Computed values

harmonic transition-state theory on r²SCAN+rVV10//rev-vdW-DF2 predicts that the reaction Rh(MeCp)(chd)* → Rh(MeCp)* + chd* on Rh(211) precovered with 7.9 NH per nm² (1.78 nm² cell, chd: 1,3-cyclohexadiene) (remark: the same calculation in rev-vdW-DF2 missed its lab check on clean surfaces' barriers; DFT didn't follow the whole path; the slab's lower magnetic state isn't used; may be too fast, as any rise to the separated fragments isn't counted) has a log10 kf(200 °C) in s⁻¹ of -4.0, a log10 kf(300 °C) in s⁻¹ of -0.9, a log10 kf(400 °C) in s⁻¹ of 1.2 and a log10 of the unblocked reaction probability per gas-surface encounter at 300 °C (no blocking by the layer) of -8.1.
harmonic transition-state theory on r²SCAN+rVV10//rev-vdW-DF2 gives the reaction Ni(CH2CHCH2)(Cp)* + H* → Ni(CH2CHCH2)* + CpH* on Ni/Si-terminated NiSi(111) precovered with 2.6 H per nm² (surface cell area 1.16 nm²) (remark: the same calculation in rev-vdW-DF2 missed its lab check on clean surfaces' barriers; the layer rearranges into a higher form than its reference, and a lower one may exist; DFT didn't follow the whole path; may be too fast, as any rise to the separated fragments isn't counted) a log₁₀(k1/s⁻¹), forward step, per site with θ = 1 for each adsorbed reactant, T = 200 °C of 3.2, a log₁₀(k1/s⁻¹), forward step, per site with θ = 1 for each adsorbed reactant, T = 300 °C of 4.9 and a log₁₀(k1/s⁻¹), forward step, per site with θ = 1 for each adsorbed reactant, T = 400 °C of 6.2.
harmonic transition-state theory on rev-vdW-DF2 gives the reaction RuF5* → RuF4* + F* on Ru(0001) precovered with 13.8 Al per nm² (1.02 nm² cell) (remark: this method missed its lab check on clean surfaces' barriers; an adsorbed state may be short-lived; it may split as it lands; may be too fast, as any rise to the separated fragments isn't counted; further bonds break past the saddle) a log10 kf(200 °C) in s⁻¹ of 12.8, a log10 kf(300 °C) in s⁻¹ of 12.9 and a log10 kf(400 °C) in s⁻¹ of 12.9.
harmonic transition-state theory on rev-vdW-DF2 gives the decomposition of surface-bound CH3CH(CH3)OH to surface-bound CH3C(CH3)OH and H on Mo(110) with 5.3 coadsorbed I atoms per nm² (surface cell area 1.12 nm²) (remark: this method missed its lab check on clean surfaces' barriers; the layer rearranges into a higher form than its reference, and a lower one may exist; may be too fast, as any rise to the separated fragments isn't counted) a log10 kf(200 °C) in s⁻¹ of -3.7, a log10 kf(300 °C) in s⁻¹ of -0.9, a log10 kf(400 °C) in s⁻¹ of 1.1 and a log10 of the unblocked reaction probability per gas-surface encounter at 300 °C (no blocking by the layer) of -12.1.
harmonic transition-state theory on rev-vdW-DF2 gives the reaction Zr(MeCp)(CH3)* → Zr(MeCp)* + CH3* on Al-terminated D023-ZrAl3(110) (remark: this method missed its lab check on barriers) a log10 kf(200 °C) in s⁻¹ of 8.1, a log10 kf(300 °C) in s⁻¹ of 9.1, a log10 kf(400 °C) in s⁻¹ of 9.8 and a common logarithm of the rate constant of the back reaction in s⁻¹ per site, at 300 °C and unit coverages of 6.9.
harmonic transition-state theory on r²SCAN+rVV10//rev-vdW-DF2 predicts that the reaction SiH2Cl2* → SiHCl2* + H* on Si-terminated NbSi2(10-12) precovered with 7.8 CH3O per nm² (1.53 nm² cell) (remark: the same calculation in rev-vdW-DF2 missed its lab check on clean surfaces' barriers; the surface itself rearranges; an adsorbed state may be short-lived; it may split as it lands; the saddle has no imaginary mode on a rigid slab; the layer rearranges into a higher form than its reference, and a lower one may exist) has a log10 kf(200 °C) in s⁻¹ of -4.9, a log10 kf(300 °C) in s⁻¹ of -2.3 and a log10 kf(400 °C) in s⁻¹ of -0.4.
harmonic transition-state theory on RPBE//rev-vdW-DF2 predicts that CO* → C* + O* at the Co/Si-terminated CoSi(100) surface covered beforehand by 3.4 CO per square nanometre (surface cell area 1.17 nm²) has a log10 kf(200 °C) in s⁻¹ of -19.1, a log10 kf(300 °C) in s⁻¹ of -13.7, a log10 kf(400 °C) in s⁻¹ of -9.9 and a log10 of the unblocked reaction probability per gas-surface encounter at 300 °C (no blocking by the layer) of -15.0.
harmonic transition-state theory on r²SCAN+rVV10//rev-vdW-DF2 predicts that the reaction Co(tmeda)Cl2* → Co(CH3N(CH2)CH2CH2N(CH3)CH3)Cl2* + H* on Si-terminated CoSi2(111) precovered with 5.4 CH3 per nm² (1.49 nm² cell, tmeda: tetramethylethylenediamine) (remark: the same calculation in rev-vdW-DF2 missed its lab check on clean surfaces' barriers; the surface itself rearranges; may be too fast, as any rise to the separated fragments isn't counted) has a log10 kf(200 °C) in s⁻¹ of 0.6, a log10 kf(300 °C) in s⁻¹ of 2.7 and a log10 kf(400 °C) in s⁻¹ of 4.2.
harmonic transition-state theory on rev-vdW-DF2 gives the step SiCl3N(CH3)2* → N(CH3)2* + SiCl3* on the tetragonal polymorph of MoSi2, (110) facet, Mo/Si-terminated (remark: this method missed its lab check on barriers; only an estimate, as no saddle converged) a log10 kf(200 °C) in s⁻¹ of 5.2, a log10 kf(300 °C) in s⁻¹ of 6.7, a log10 kf(400 °C) in s⁻¹ of 7.8, a common logarithm of the rate constant of the back reaction in s⁻¹ per site, at 300 °C and unit coverages of 3.9 and a log10 of the reaction probability per gas-surface collision at 300 °C of 0.0.
harmonic transition-state theory on rev-vdW-DF2 predicts that the reaction Ru(chd)(CO)3* → Ru(chd)(CO)2* + CO* on Al-terminated RuAl(100) precovered with 14.9 Al per nm² (1.61 nm² cell, chd: 1,3-cyclohexadiene) (remark: this method missed its lab check on clean surfaces' barriers; the surface itself rearranges; the saddle has no imaginary mode on a rigid slab; the layer is metastable; may be too fast, as any rise to the separated fragments isn't counted) has a log10 kf(200 °C) in s⁻¹ of 12.0, a log10 kf(300 °C) in s⁻¹ of 12.0 and a log10 kf(400 °C) in s⁻¹ of 12.0.
harmonic transition-state theory on r²SCAN+rVV10//rev-vdW-DF2 gives CH3C(CH2)OH(a) → CH3C(CH)OH(a) + H(a) on the Ir(100) facet (remark: the same calculation in rev-vdW-DF2 missed its lab check on barriers) a log10 kf(200 °C) in s⁻¹ of 11.1, a log10 kf(300 °C) in s⁻¹ of 11.4, a log10 kf(400 °C) in s⁻¹ of 11.6, a common logarithm of the rate constant of the back reaction in s⁻¹ per site, at 300 °C and unit coverages of 6.8 and a log10 of the reaction probability per gas-surface collision at 300 °C of 0.0.
harmonic transition-state theory on RPBE//rev-vdW-DF2 gives the reaction Sc(Me-amd)Cp2* → ScCp2* + Me-amd* on Sc/Si-terminated ScSi(010) (axes c < a < b) (Me-amd: N,N'-dimethylacetamidinate) (remark: an adsorbate's ring lies on the surface, and has nearly left its metal) a log10 kf(200 °C) in s⁻¹ of 8.1, a log10 kf(300 °C) in s⁻¹ of 9.1 and a log10 kf(400 °C) in s⁻¹ of 9.8.
harmonic transition-state theory on rev-vdW-DF2 gives the reaction Ni(CH2CHCH2)2* → Ni(CH2CHCH2)(CH2CCH2)* + H* on Ni-terminated δ-Ni2Si(100) (axes b < a < c) precovered with 6.7 CH3 per nm² (surface cell area 1.05 nm²) (remark: this method missed its lab check on clean surfaces' barriers; the layer rearranges into a higher form than its reference, and a lower one may exist; may be too fast, as any rise to the separated fragments isn't counted) a log10 kf(200 °C) in s⁻¹ of 1.2, a log10 kf(300 °C) in s⁻¹ of 3.1, a log10 kf(400 °C) in s⁻¹ of 4.5 and a log10 of the unblocked reaction probability per gas-surface encounter at 300 °C (no blocking by the layer) of -9.6.
harmonic transition-state theory on rev-vdW-DF2 predicts that the reaction Ti(N(CH3)2)3(Cp)* → Ti(cyclo[CCHCHCHCH])(N(CH3)2)3* + H* on Si-terminated C54-TiSi2(111) precovered with 2.8 (Cp) per nm² (surface cell area 1.82 nm²) (remark: this method missed its lab check on clean surfaces' barriers; may be too fast, as any rise to the separated fragments isn't counted) has a log10 kf(200 °C) in s⁻¹ of -7.1, a log10 kf(300 °C) in s⁻¹ of -4.1, a log10 kf(400 °C) in s⁻¹ of -2.0 and a log10 of the unblocked reaction probability per gas-surface encounter at 300 °C (no blocking by the layer) of -16.6.
harmonic transition-state theory on optB88-vdW//rev-vdW-DF2 predicts that the surface reaction HBr(a) → Br(a) + H(a) over Si-terminated Mo3Si(110) precovered by Br at 7.4 per nm² (surface cell area 1.35 nm²) (remark: the same calculation in rev-vdW-DF2 missed its lab check on clean surfaces' barriers; the layer rearranges into a higher form than its reference, and a lower one may exist) has a log10 kf(200 °C) in s⁻¹ of 0.9, a log10 kf(300 °C) in s⁻¹ of 2.9, a log10 kf(400 °C) in s⁻¹ of 4.3, a common logarithm of the rate constant of the back reaction in s⁻¹ per site, at 300 °C and unit coverages of 4.3 and a log10 of the unblocked reaction probability per gas-surface encounter at 300 °C (no blocking by the layer) of -9.1.
harmonic transition-state theory on optB88-vdW//rev-vdW-DF2 gives the surface reaction SiH3CH3* → SiH2CH3* + H* on silicon-terminated tetragonal WSi2(112) precovered with 4.8 CH3/nm² (surface cell area 1.24 nm²) (remark: the same calculation in rev-vdW-DF2 missed its lab check on clean surfaces' barriers; the surface itself rearranges; the layer rearranges into a higher form than its reference, and a lower one may exist; the barrier may be too low, as DFT didn't follow the whole path; DFT didn't follow the whole path) a log10 kf(200 °C) in s⁻¹ of 2.4, a log10 kf(300 °C) in s⁻¹ of 3.9, a log10 kf(400 °C) in s⁻¹ of 5.0, a common logarithm of the rate constant of the back reaction in s⁻¹ per site, at 300 °C and unit coverages of 4.0 and a log10 of the unblocked reaction probability per gas-surface encounter at 300 °C (no blocking by the layer) of -8.7.
harmonic transition-state theory on optB88-vdW//rev-vdW-DF2 gives the decomposition of SiH3Cl* to SiH2Cl* + H* over silicon-terminated TaSi2(10-12) with preadsorbed chlorine (9.2 atoms/nm²) (surface cell area 1.53 nm²) (remark: the same calculation in rev-vdW-DF2 missed its lab check on clean surfaces' barriers; the surface itself rearranges; the layer rearranges into a lower form than its reference; the layer has a lower arrangement that the search missed; the barrier may be too high, as the path starts above the reactants' lowest state; counts from the reactant's rearranged layer; the top may be too high, as its layer is in a higher form than the reactant's; may include a further rebuilding of the surface; the layer is metastable) a log10 kf(200 °C) in s⁻¹ of -7.0, a log10 kf(300 °C) in s⁻¹ of -3.8 and a log10 kf(400 °C) in s⁻¹ of -1.6.
harmonic transition-state theory on rev-vdW-DF2 predicts that surface Al(C2H5)3 splitting into Al(C2H5)2 and C2H5, all adsorbed, on Al/Rh-terminated RhAl(110) precovered with 9.9 F per nm² (surface cell area 1.01 nm²) (remark: this method missed its lab check on clean surfaces' barriers; the surface itself rearranges; the layer rearranges into a lower form than its reference; it may split as it lands; the layer has a lower arrangement that the search missed; counts from the reactant's rearranged layer; the top may be too high, as its layer is in a higher form than the reactant's; the search may have missed a lower arrangement of the layer; may include a further rebuilding of the surface; may be too fast, as any rise to the separated fragments isn't counted) has a log10 kf(200 °C) in s⁻¹ of 11.2, a log10 kf(300 °C) in s⁻¹ of 11.4 and a log10 kf(400 °C) in s⁻¹ of 11.5.
harmonic transition-state theory on RPBE//rev-vdW-DF2 gives dissociation of adsorbed Al(C2H5)2Cl into Al(C2H5)2* and Cl* on Al-terminated Ni2Al3(10-11) a log10 kf(200 °C) in s⁻¹ of 8.7, a log10 kf(300 °C) in s⁻¹ of 9.2, a log10 kf(400 °C) in s⁻¹ of 9.6, a common logarithm of the rate constant of the back reaction in s⁻¹ per site, at 300 °C and unit coverages of 8.2 and a log10 of the reaction probability per gas-surface collision at 300 °C of -0.7.
harmonic transition-state theory on rev-vdW-DF2 gives the reaction TaCp(NH)* → Ta(NH)* + (Cp)* on N-terminated ε-TaN(10-11) (remark: this method missed its lab check on barriers; the saddle has no imaginary mode on a rigid slab; a much lower path may exist) a log10 kf(200 °C) in s⁻¹ of -15.7, a log10 kf(300 °C) in s⁻¹ of -10.9, a log10 kf(400 °C) in s⁻¹ of -7.5 and a common logarithm of the rate constant of the back reaction in s⁻¹ per site, at 300 °C and unit coverages of -3.3.
harmonic transition-state theory on r²SCAN+rVV10//rev-vdW-DF2 predicts that the reaction NiCl2* + H* → NiCl* + HCl* on Al-terminated NiAl(100) (remark: the same calculation in rev-vdW-DF2 missed its lab check on barriers; freeing the products takes more than this barrier; only an estimate, as no saddle converged; a reactant or product has no intact minimum) has a log₁₀(k1/s⁻¹), forward step, per site with θ = 1 for each adsorbed reactant, T = 200 °C of -11.2, a log₁₀(k1/s⁻¹), forward step, per site with θ = 1 for each adsorbed reactant, T = 300 °C of -6.8 and a log₁₀(k1/s⁻¹), forward step, per site with θ = 1 for each adsorbed reactant, T = 400 °C of -3.7.
harmonic transition-state theory on r²SCAN+rVV10//rev-vdW-DF2 predicts that the reaction NH3* + Cl* → NH2* + HCl* on Si-terminated Mo5Si3(110) (remark: the same calculation in rev-vdW-DF2 missed its lab check on barriers) has a log₁₀(k1/s⁻¹), forward step, per site with θ = 1 for each adsorbed reactant, T = 200 °C of -3.2, a log₁₀(k1/s⁻¹), forward step, per site with θ = 1 for each adsorbed reactant, T = 300 °C of -0.5, a log₁₀(k1/s⁻¹), forward step, per site with θ = 1 for each adsorbed reactant, T = 400 °C of 1.5 and a common logarithm of the rate constant of the back reaction in s⁻¹ per site, at 300 °C and unit coverages of 7.9.
harmonic transition-state theory on r²SCAN+rVV10//rev-vdW-DF2 predicts that SiI2OCH(CH3)2* dissociation to SiIOCH(CH3)2* + I* on the Ti5Si3(0001) surface exposing both Si and Ti (remark: the same calculation in rev-vdW-DF2 missed its lab check on barriers; run without spin, with rev-vdW-DF2's change with spin added; the program warned about an electronic state; the barrier may be far too high, as the path may not begin at the reactant's lowest pose) has a log10 kf(200 °C) in s⁻¹ of 5.7, a log10 kf(300 °C) in s⁻¹ of 6.9, a log10 kf(400 °C) in s⁻¹ of 7.7 and a common logarithm of the rate constant of the back reaction in s⁻¹ per site, at 300 °C and unit coverages of -5.4.
harmonic transition-state theory on rev-vdW-DF2 predicts that the reaction CoCp2* + O* → Co(Cp)* + cyclo[CH(O)CHCHCHCH]* on Co(0001) (remark: this method missed its lab check on barriers; only an estimate, as no saddle converged) has a log₁₀(k1/s⁻¹), forward step, per site with θ = 1 for each adsorbed reactant, T = 200 °C of 0.8, a log₁₀(k1/s⁻¹), forward step, per site with θ = 1 for each adsorbed reactant, T = 300 °C of 2.8, a log₁₀(k1/s⁻¹), forward step, per site with θ = 1 for each adsorbed reactant, T = 400 °C of 4.2 and a common logarithm of the rate constant of the back reaction in s⁻¹ per site, at 300 °C and unit coverages of -0.6.
harmonic transition-state theory on RPBE//rev-vdW-DF2 gives CH3CH(CH3)OH(a) → CH3C(CH3)OH(a) + H(a) on the Pt(111) facet (remark: further bonds break past the saddle; the reactant is unbound in this method, so this means little) a log10 kf(200 °C) in s⁻¹ of 9.1, a log10 kf(300 °C) in s⁻¹ of 9.8 and a log10 kf(400 °C) in s⁻¹ of 10.3.
harmonic transition-state theory on r²SCAN+rVV10//rev-vdW-DF2 predicts that W(CH₃)Br₄* dissociation into WBr₄* and CH₃* on W(110) (remark: the same calculation in rev-vdW-DF2 missed its lab check on barriers; the saddle has no imaginary mode on a rigid slab; further bonds break past the saddle) has a log10 kf(200 °C) in s⁻¹ of 12.5, a log10 kf(300 °C) in s⁻¹ of 12.4 and a log10 kf(400 °C) in s⁻¹ of 12.4.
harmonic transition-state theory on RPBE//rev-vdW-DF2 predicts that the reaction Cu(CH3C(O)CHC(CH2)O)(acac)* → Cu(acac)* + CH3C(O)CHC(CH2)O* on Al/Cu-terminated η2-CuAl(001) (axes b < c < a) (acac: acetylacetonate) has a log10 kf(200 °C) in s⁻¹ of 3.8, a log10 kf(300 °C) in s⁻¹ of 5.5, a log10 kf(400 °C) in s⁻¹ of 6.7 and a common logarithm of the rate constant of the back reaction in s⁻¹ per site, at 300 °C and unit coverages of -0.1.
harmonic transition-state theory on rev-vdW-DF2 gives the reaction Hf(NH3)Cp2Cl2* → Hf(HCl)(NH2)Cp2Cl* on Hf/N-terminated HfN(100) (remark: this method missed its lab check on barriers; the barrier may be far too high, as the path may not begin at the reactant's lowest pose; only an estimate, as no saddle converged) a log10 kf(200 °C) in s⁻¹ of -6.4, a log10 kf(300 °C) in s⁻¹ of -3.0 and a log10 kf(400 °C) in s⁻¹ of -0.5.
harmonic transition-state theory on optB88-vdW//rev-vdW-DF2 predicts that AlHI* -> AlI* + H* on γ-TiAl(110) with Al termination (remark: the same calculation in rev-vdW-DF2 missed its lab check on barriers; no saddle, as the path falls straight to the products) has a log10 kf(200 °C) in s⁻¹ of 10.9, a log10 kf(300 °C) in s⁻¹ of 11.2, a log10 kf(400 °C) in s⁻¹ of 11.3 and a common logarithm of the rate constant of the back reaction in s⁻¹ per site, at 300 °C and unit coverages of 6.9.